Calculated properties

According to rev-vdW-DF2, a bilayer of WSiGeN4 (N-Si-N-W-N-Ge-N from the bottom) on MoSi2N4 in AbBcBbA CaAbAaC stacking (sites lettered from the bottom, anions in capitals, strained to a common lattice) (remark: not checked against measurements) has a VBM energy with the top-side vacuum level set to zero of -5.845 eV and an E<sub>CBM</sub> w.r.t. the vacuum above the top surface of -4.645 eV.
At the r2SCAN on HSE06 geometries level, Ti on Zr's site next to interstitial F in monoclinic ZrO2 in P21/c (charge -2, spin 1/2, about C1 symmetry, nucleus: F with 3 Zr at 2.21 to 2.38 Å and 5 O at 2.30 to 2.53 Å, part of the defect, 3.26 Å from the atom with the most spin) shows a spin density integrated over the atom's Voronoi cell of 0.004 electrons.
At the HSE06-D3(BJ)//r2SCAN+rVV10 with a ωB97M-V cluster correction level, the etch step (*O)SiF3 + HF(g) → *OH + SiF4(g) (HF breaking the last Si-O back bond, with a neighbouring group of the surface as the proton's relay; once the site has reacted with 2 HF) on (10-10) face of α-quartz SiO<sub>2</sub> carrying 7.6 vicinal silanol groups per nm² (A<sub>cell</sub> = 1.31 nm²) (remark: r2SCAN+rVV10 missed its lab check on barriers; a higher saddle may lie on the way; other bonds change too; the saddle covers only a later part of the step; the saddle covers only part of the step) shows a backward barrier from the surface-bound products of 0.55 eV.
At the HSE06 level, the beryllium-silicon pair (Be<sub>In</sub>–Si<sub>In</sub>) in InP (charge-state-specific ground-state geometry) shows a lowest principal value of the force dipole tensor at defect charge q = 0 (positive when it dilates the crystal) of -18.3 eV, a second-largest principal component of the elastic dipole tensor for charge state 0 (positive if the defect expands the lattice) of -18.2 eV and a largest principal value of the elastic dipole tensor in charge state 0 (positive for lattice expansion) of -17.6 eV.
At the HSE06 level, substitutional hydrogen on an oxygen site, H_O, in amorphous indium gallium magnesium oxide (In:Ga:Mg = 1:1:1) (site-averaged) (remark: a learned potential made the glass; not checked against measurements) shows a vacancy-filling energy per H relative to H<sub>2</sub> gas, with charge 0 empty and +1 filled and the Fermi energy at the conduction-band minimum (negative if favorable) of 0.18 eV and a vacancy-filling energy per H relative to H<sub>2</sub> gas, with charge +2 empty and +1 filled and the Fermi energy at the conduction-band minimum (negative if favorable) of -0.96 eV.
At the optB88-vdW//rev-vdW-DF2 level, the dissociation of MoCl<sub>5</sub>* into MoCl<sub>4</sub>* and Cl* on the Si-terminated Mo<sub>3</sub>Si(110) surface precovered with 8.9 Si atoms/nm² (slab cell with a surface area of 1.35 nm²) (remark: the same calculation in rev-vdW-DF2 missed its lab check on clean surfaces' barriers; further bonds break past the saddle) shows a reverse barrier referenced to the products adsorbed separately of 0.70 eV, an E<sub>a</sub>,app (from the gas-phase reactant) of -2.51 eV and a transition-state energy relative to that on the clean surface, both referenced to the gas phase of 0.99 eV.
According to r2SCAN-D4/SMD//B3LYP-D4 with no outer waters and a literature proton hydration energy, the ionization equilibrium [Hg(C<sub>3</sub>H<sub>3</sub>O<sub>4</sub>)(H<sub>2</sub>O)<sub>4</sub>]⁺ ⇌ H⁺ + [Hg(C<sub>3</sub>H<sub>3</sub>O<sub>4</sub>)(OH)(H<sub>2</sub>O)<sub>2</sub>] + H<sub>2</sub>O in aqueous media (ligand, in any protonation state: malonate) (remark: the same calculation in ωB97M-V/SMD missed its lab check; the method's mean absolute error on like measurements is 4.0 log units) has an ionisation constant pKa at 25 °C of -2.2.
According to r2SCAN on HSE06 geometries, ruthenium on the gallium site (Ru<sub>Ga</sub>) in GaN (charge +2, spin 1/2, about Cs symmetry, nucleus: Ru with 4 N at 1.88 to 1.93 Å, part of the defect and with the most spin) has a spin density integrated over the atom's Voronoi cell of 0.604 electrons.
At the r2SCAN on r2SCAN+rVV10 geometries level, an O atom (bonded to C, and to La of the surface; accepting an H bond from O) of intact adsorbed HCOOH on hydroxylated (0001) surface of hexagonal La<sub>2</sub>O<sub>3</sub> with 10.0 OH groups per nm² (coverage 0.83 × 10¹⁴ cm⁻²) (remark: one of several forms of this termination; the surface is metastable, as it has a lower form; at best metastable, as a reacted form is lower; a bond of the surface opens) shows an O Bader charge (ground state) of -1.33 e.
At the r2SCAN ΔSCF on r2SCAN+rVV10 geometries level, a C atom (in C4H13N2Si; bonded to 3 H and N; one of 4 alike) of the adsorbed product of the step SiH(NMe2)3 → SiH(NMe2)2* + NMe2* on bare TiN(100) (coverage 0.86 per nm²) (remark: its lab check passed, but had no case like this; the program warned about the relaxation's electronic state; the product may have lower forms; the hole is probably overscreened in this small cell; a charge-transfer final state, so the main line may lie higher) shows a C 1s binding energy (referenced to the Fermi level, calibrated to one measured line) of 286.86 eV.
According to r2SCAN+rVV10, a surface O atom (bonded to Zn, and to W of the adsorbate; 0.2 Å above the adsorbate-free surface's top heavy atom) beside the adsorbed product of the step O-H* + WF6 → O-WF5* + HF on hydroxylated wurtzite ZnO(10-10) (OH_t 3.0 nm⁻², OH_br 3.0 nm⁻², H<sub>2</sub>O 3.0 nm⁻²) (coverage 0.75 × 10¹⁴ cm⁻²) (remark: the product may have lower forms) has a bond distance R(O–Zn) of 1.95 angstrom and a d(O–W_ads) of 1.76 angstrom.
At the r2SCAN+rVV10//rev-vdW-DF2 level, Ir(CH2CHCH2)2(CH2CHCH) adsorbed on Ir(100) (remark: the same calculation in rev-vdW-DF2 missed its lab check) shows an E<sub>form</sub> (ref. Ir(s), CH<sub>4</sub>(g), H<sub>2</sub>(g)) of 6.22 eV.
At the r²SCAN level, an O atom (bonded to 2 In and 2 Zn; 3.57 Å from the defect) at an O vacancy with one H 2.8 Å away (charge -1; as H on metal; the missing O was bonded to 2 In, 1 Ga and 1 Zn; the metals nearest to the vacant site are In at 1.5 Å, In at 2.1 Å, Zn at 2.2 Å, Ga at 2.2 Å and Ga at 3.4 Å) in non-crystalline In–Ga–Zn oxide with [In]:[Ga]:[Zn] = 3:1:2 (remark: not checked against measurements; a learned potential made the glass; metals trap two of the electrons, and in HSE06 such forms are almost never as stable as charge +1; without the cell's charged background, about 0.2 eV higher per unit of positive charge; with the core hole its sign may differ) shows an initial-state contribution to the O 1s binding energy shift from the average over O atoms in the defect-free film of 0.33 eV and an initial-state contribution to the O 1s binding energy shift, referenced to the same atom with no defect present of -0.14 eV.
According to r2SCAN+rVV10, the band of the antisymmetric C-H stretch of CH2 bonded to C and Zn (mixed with the antisymmetric C-H stretch of CH3 bonded to C; one mode per cell) at the reacting site after the step ZnEt2 → ZnEt* + Et* on Mo(110) with no preadsorbed species (1.1 nm² per periodic cell) (remark: not checked against measurements; the product may have lower forms) has an infrared intensity per cell for polarization perpendicular to the surface of 6.5 km/mol.
At the r2SCAN + transition-state theory level, H interstitial in an amorphous In-Sn mixed oxide (In:Sn = 9:1 by moles of metal) (sample #4, 153 atoms) (remark: a learned potential made the glass; not checked against measurements) shows a kinetic isotope effect for diffusion, D<sub>H</sub>/D<sub>D</sub>, at 100 °C of 2.6, a kinetic isotope effect for diffusion, D<sub>H</sub>/D<sub>D</sub>, at 200 °C of 2.1, a kinetic isotope effect for diffusion, D<sub>H</sub>/D<sub>D</sub>, at 300 °C of 1.8 and a kinetic isotope effect for diffusion, D<sub>H</sub>/D<sub>D</sub>, at 400 °C of 1.7.
According to B2GP-PLYP-D3(BJ)//ωB97X-D3(BJ), gaseous CoCp(C2Me2) (name: (2-butyne)(cyclopentadienyl)cobalt) (remark: not checked against measurements; a ground state's spin is unsure; spin-contaminated) has a first vertical ionization energy of 7.09 eV, an adiabatic IP of 6.49 eV, an electron affinity (vertical) of 0.86 eV and an adiabatic electron affinity (AEA) of 1.29 eV.
At the LC-ωPBE-D3(BJ)/SMD//B3LYP-D4 level, the aqueous oxidation of the Ge-Si bond in Ge(SiH<sub>3</sub>)<sub>2</sub>(OH)-SiH<sub>3</sub>, a cluster model of SiGe, by peracetic acid with HF (one-step oxidation mechanism, with 3 additional explicit waters, etchant as a preformed complex at 1 M) (remark: this method missed its lab check) shows a complexation free energy at 25 °C (reactant complex minus separated reactants) of 17.5 kJ/mol, a ΔG<sub>TS</sub> relative to separated reactants, Ge-O formation, Si-O formation, Ge-Si scission, O-O scission and H transfer, 25 °C of 88.0 kJ/mol and a product-complex free energy at 25 °C, referenced to the free reactants of -427.9 kJ/mol.
At the LDA level, monoclinic P21/c HfO<sub>2</sub> co-doped with Si (3.12%) and Ti (3.12%) on the cation sublattice (stress-free, Hf<sub>30</sub>SiTiO<sub>64</sub> SQS supercell, one configuration) (remark: not checked against measurements) shows an energy relative to the polar o-phase (Pca2_1) of -52.1 meV per formula unit.
According to RPBE//rev-vdW-DF2, the reaction Ru(EtCp)(dmpd)* → Ru(CH3C(CH2)CHC(CH2)CH2)(EtCp)* + H* on Ru(10-15) precovered with 5.9 O per nm² (1.69 nm² cell, dmpd: 2,4-dimethylpentadienyl) (remark: the layer rearranges into a higher form than its reference, and a lower one may exist; the search may have missed a lower arrangement of the layer) has an energy barrier for the surface reaction from the adsorbed initial state of 1.02 eV and an E<sub>a</sub>,app (from the gas-phase reactant) of 0.66 eV.
According to harmonic transition-state theory on optB88-vdW//rev-vdW-DF2, the reaction TiCpCl3* → TiCpCl2* + Cl* on Al-terminated γ-TiAl(110) precovered with 6.6 H per nm² (slab cell with a surface area of 1.37 nm²) (remark: the same calculation in rev-vdW-DF2 missed its lab check on clean surfaces' barriers; counts from the reactant's rearranged layer; the top may be too high, as its layer is in a higher form than the reactant's; may be too fast, as any rise to the separated fragments isn't counted) has a log10 of the reactive sticking probability at 300 °C, assuming no blocking by the layer of 0.0.
At the r²SCAN level, a free-standing 1.07 nm diameter [001] nanowire of IrSi in Pnma (wire stoichiometry Ir<sub>20</sub>Si<sub>20</sub>, 40 atoms in the 1D unit cell, temperature 300 K, axial current flow) (remark: not checked against measurements) shows a conductance in the ballistic limit of 3.13 G₀, a ballistic conductance per unit cross-sectional area of 0.268 ×10¹⁵ S/m², a conductance per unit cross section relative to bulk in the ballistic limit of 0.842 and a bulk-normalized conductivity (CRTA, same τ as bulk) of 0.460.
According to B3LYP-D4/C-PCM, the aqueous cleavage of the B-O bond of [BF3-OSiH3]⁻ (a cluster model of borosilicate glass) by water (helped by H3PO4) (microsolvated by 3 additional H2O, c(etchant) = 1 mol/L, direct path without an adduct) (remark: this method missed its lab check) has a free energy rise between the two structures that determine the ωB97M-V barrier (25 °C) of 125.7 kJ/mol.
At the r²SCAN level, an O atom (bonded to 3 In and 1 Ga; 3.12 Å from the defect) at an O vacancy holding one H (charge -1; as H on metal; the missing O was bonded to 3 In and 1 Ga; nearest metals Ga at 1.8 Å, In at 2.2 Å, In at 2.4 Å, In at 2.5 Å and Ga at 3.4 Å) in non-crystalline In–Ga–Zn oxide with [In]:[Ga]:[Zn] = 2:1:2 (remark: such values missed their lab check; a learned potential made the glass; it may ionize in a larger cell; metals trap two of the electrons, and in HSE06 such forms are almost never as stable as charge +1) shows a ¹⁷O QCC (C_Q) of -2.11 MHz and an asymmetry η<sub>Q</sub> of the quadrupole coupling tensor of 0.71.
At the rev-vdW-DF2 level, the band of the rock of CH3 bonded to C (mixed with the rock of CH3 bonded to N; rock of CH2 bonded to C and N; the higher in wavenumber of 2 such; one mode per cell) at the reacting site after the step Hf(NEtMe)4 → Hf(NEtMe)3* + NEtMe* on bare Si(100), with buckled dimers (p(2×2)) (1.2 nm² cell) (remark: not checked against measurements; the product may have lower forms) shows an infrared intensity per cell for polarization perpendicular to the surface of 1.5 km/mol.
At the rev-vdW-DF2 level, the band of the free N-H stretch of hydrogen-bonded NH2 bonded to Si (the higher in wavenumber of 2 such; one mode per cell) at the reacting site after the step N-HfCl(NH2)2* + NH3 → N-Hf(NH2)3* + HCl (earlier: HfCl4 binds at N-H and loses Cl as HCl, then NH3 replaces the grafted group's Cl with NH2, releasing HCl (twice)) on (0001)-oriented β-Si<sub>3</sub>N<sub>4</sub> with 6.0 NH<sub>2</sub> and 6.0 NH surface species per nm² (1.5 nm² per periodic cell) (remark: the product may have lower forms) shows a mean length of the bonds involved in the stretch of 1.022 angstrom.
According to r2SCAN+rVV10, an MFM capacitor at V = 0 (film: Pca21 HfO<sub>2</sub> (001), both electrodes: W (110)) (8 cation planes thick, bcc W strained to fit the film, abrupt single-domain model, polarization counted from cubic fluorite, with 1/2 O removed and 1/2 N added for each outermost cation at its top interface, polarized away from the top interface, planes counted from the interface that the polarization points away from) (remark: not checked against measurements) has a Fermi-level density of states of cation layer 7 of 0.0085 per eV per cation and a Fermi-level density of states of cation layer 8 of 0.24 per eV per cation.
According to DD-r2SCAN, the scandium-yttrium pair (Sc<sub>Al</sub>–Y<sub>Al</sub>) in AlN (charge-state-specific ground-state geometry) (remark: not checked against measurements) has a relaxation volume (charge state -1, electron reservoir at the VBM) of 22.2 Å³, a relaxation volume of the defect with charge -1, electron chemical potential at the CBM of 15.2 Å³, a strain derivative of the defect formation energy, dE_f/dε, for biaxial tension in the (001) plane, q = -1, E<sub>F</sub> at the VBM of -599 meV/%, a dE_f/dε for uniaxial stress ∥ [100] (ε > 0 in tension, q = -1, E<sub>F</sub> = E<sub>VBM</sub>, min. over orientations) of -233 meV/% and an upper limit over orientations of the formation energy vs. tensile strain slope, uniaxial stress along [100], charge -1, Fermi energy at the valence band edge of -197 meV/%.
At the transition-state theory with Eckart tunneling on PBE0-D3(BJ)//ωB97X-D3(BJ) level, the gas-phase abstraction Cu(P(CH3)3)(acac) + NH2 → Cu(P(CH2)(CH3)2)(acac) + NH3 (acac: acetylacetonate) (remark: not checked against measurements; overstated, as the saddle lies below the reactants) shows a log10 k at 100 °C (high-pressure limit, k in cm³ molecule⁻¹ s⁻¹) of -10.0, a log10 k at 200 °C (high-pressure limit, k in cm³ molecule⁻¹ s⁻¹) of -10.9, a log10 k at 300 °C (high-pressure limit, k in cm³ molecule⁻¹ s⁻¹) of -11.5 and a log10 k at 400 °C (high-pressure limit, k in cm³ molecule⁻¹ s⁻¹) of -11.9.
At the optB86b-vdW on r2SCAN geometries level, vacancy-mediated migration of antimony in Al<sub>3</sub>Ru<sub>2</sub> in I4/mmm (occupying the Al lattice site, associated with a missing Al atom) (remark: not checked against measurements; an upper bound; activation energies built on it missed their lab check) shows an E<sub>m</sub> in the (001) plane of 1.58 eV, an upper bound on the migration barrier for three-dimensional diffusion of 3.78 eV and an energy of the highest solute–vacancy exchange transition state above the lowest-energy solute–vacancy pair of 1.32 eV.
At the ωB97X-D3(BJ) level, the homogeneous gas-phase protolytic reaction between GeH<sub>3</sub>OCH<sub>3</sub> and CH<sub>3</sub>OH producing GeH<sub>2</sub>(OCH<sub>3</sub>)<sub>2</sub> and H<sub>2</sub> shows a change in entropy from reactants to products at 298 K and 1 bar of -45.5 J/(mol K) and a zero-point energy correction to the reaction enthalpy of -16.7 kJ/mol.
At the CCSD(T)//ωB97X-D3(BJ) level, gaseous GeMe3(O2CH) (name: (formato)trimethylgermane) (remark: not checked against measurements; the ion is at best metastable) shows an adiabatic electron affinity (AEA) with the anion as a loose complex of fragments of -0.63 eV and an anion vertical detachment energy (anion consists of loosely bound fragments) of 3.16 eV.
According to HSE06 (relaxed in HSE06) + transition-state theory with r2SCAN prefactors, interstitial O<sub>2</sub> in a-InGaZnO with In:Ga:Zn = 3:2:1 (averaged over void-adjacent sites) (remark: a learned potential made the glass; not checked against measurements; it may sooner change its charge at most sites; a lower hop is often missed; one hop doesn't show how mobile it is) has a log10 k for the minimum-barrier hop of O<sub>2</sub> to a new site (k in s⁻¹), q = 0, at 100 °C of -13.8, a log10 k for the minimum-barrier hop of O<sub>2</sub> to a new site (k in s⁻¹), q = 0, at 250 °C of -6.4 and a log10 k for the minimum-barrier hop of O<sub>2</sub> to a new site (k in s⁻¹), q = 0, at 400 °C of -2.3.